Calculated properties

Al₂ScLaO₆ (I4̄2m) / PBEsol / enthalpy of formation: -3.32 eV atom⁻¹
Pt₂VSi₃ (Pmc2₁) / r2SCAN / average DOS within approximately ±0.4 eV of the Fermi level: 0.294 states/eV per atom
rock-salt HgS (Fm-3m) / MACE-MPA-0 (machine-learned potential) / modulus of rigidity (Hill average): 20.24 GPa / E_Hill: 55.31 GPa / elastic stiffness coefficient c11: 91.77 GPa / elastic stiffness coefficient c12: 57.56 GPa / elastic stiffness coefficient c44: 22.65 GPa / Poisson's ratio (Voigt–Reuss–Hill average): 0.366
ordered Ga₀.₅Al₀.₅P₀.₂₅Sb₀.₇₅ (R3m) / MACE-MPA-0 (machine-learned potential) / enthalpy of formation: -0.19 eV atom⁻¹
FeTiBi₂O₆ (Amm2), biaxially strained by -4.5% in the (001) plane, cell otherwise fixed / MACE-MPA-0 (machine-learned potential) / strain energy: 39.27 meV atom⁻¹ / mean in-plane stress σ∥ (positive = tensile): -9.101 GPa
wurtzite InSb (P6₃mc), relaxed from Cmc2_1 / vdW-DF-C09 / energy difference ΔE with respect to the wurtzite phase: 0.00 meV atom⁻¹
SnSi2 (I-4m2), -1.5% biaxial strain in the (001) plane / HSE06@PBE (remark: doubtful: the step to a band edge, which was taken from another method's bands, may not hold here) / calculated smallest valence-to-conduction band gap at the same k-point: 0.837 eV
high-temperature clinoenstatite (MgSiO₃), +2% uniaxial strain parallel to [010] / LDA / calculated smallest valence-to-conduction band gap at the same k-point: 4.690 eV [measured: unstrained MgSiO3 (enstatite, Pbca): band gap = 8.8 eV (300 K, normal-incidence specular reflectance)]
ordered W₀.₂₅Mo₀.₇₅S₀.₇₅Se₁.₂₅ (P3m1), +2.4% (0001) biaxial strain / PBE+D3(BJ) / strain component in the direction normal to (0001): -0.875 %
ordered MgS₀.₂₅Se₀.₂₅Te₀.₅ (Pm) / SevenNet-0 (machine-learned potential) / enthalpy of formation: -1.08 eV atom⁻¹
FeS, two-dimensional (2D) nanosheet / WC / vacuum work function: 4.88 eV
ordered AgSn₀.₅Si₀.₅ (Pmn2₁), in the Pt₂SnSi lattice / PBEsol / average DOS within approximately ±0.2 eV of the Fermi level: 0.347 states/eV per atom
Ba3HfTi2O9 (Pmm2), +1.6% biaxial strain in the (001) plane / r2SCAN / a-axis length: 4.126 Å / unit-cell parameter b: 12.27 Å / c-axis lattice parameter: 4.080 Å / ρ_calc: 6.676 g/cc / average distance from each atom to its closest neighbor: 2.136 Å / shortest Hf–X distance (X in the first shell): 2.032 Å
Ni₇PdSi₈ (Cm) / GFN1-xTB (tight binding) (remark: doubtful: it relaxed to a cell whose proportions differ from the given one's by over 8%; without LO-TO splitting) / highest optical phonon frequency at Γ: 313 1/cm
Ti₂CSi (Pmm2), biaxially strained by +2.4% in the (001) plane, cell otherwise fixed / PBEsol / average distance from each atom to its closest neighbor: 2.289 Å / shortest Ti–X distance (X in the first shell): 2.120 Å / longest Ti–neighbour distance in the first coordination sphere: 2.239 Å
Y2ScIn3N6 (C2), +0.8% uniaxial strain along [001] / r2SCAN / strain energy: 0.646 meV atom⁻¹ / uniaxial stress (+ tensile, − compressive): 2.189 GPa
Ga3AlN4 (P3m1), -0.5% biaxial strain in the (0001) plane / PET-OMat-S (machine-learned potential) / strain energy: 0.741 meV atom⁻¹ / mean in-plane stress σ∥ (positive = tensile): -2.086 GPa
In4Al2P3Sb3 (Cm), +2.4% uniaxial strain along [100] / r2SCAN / calculated smallest valence-to-conduction band gap at the same k-point: 0.201 eV
NbZr₂CN₂ (I4mm) / PBE / average DOS within approximately ±0.2 eV of the Fermi level: 0.305 states/eV per atom
BiLiO₃ (R3̄) / r2SCAN / a-axis length: 5.457 Å / c-axis lattice parameter: 14.46 Å / ρ_calc: 7.050 g/cc / average distance from each atom to its closest neighbor: 2.089 Å
ordered Sn₀.₅Ge₀.₅O₂, two-dimensional (2D) nanosheet, ε = +1.6% along the shortest lattice translation, zero transverse strain / rigid-ion Morse (force field) / minimum optical phonon frequency ω_min at the Γ point (imaginary modes negative): 122.7 1/cm
ReMoV₂SeS₇, two-dimensional (2D) nanosheet / HSEsol / maximum local spin moment: 0.726 Bohr magnetons
ReMg₄N₄ (P4̄3m) / PBE / average DOS within approximately ±0.2 eV of the Fermi level: 0.433 states/eV per atom / spin polarization around the Fermi energy: 33.36 % / maximum local spin moment: 1.567 Bohr magnetons
Ge3Hf3N8 (P-6) / LDA / calculated energy gap: 1.64 eV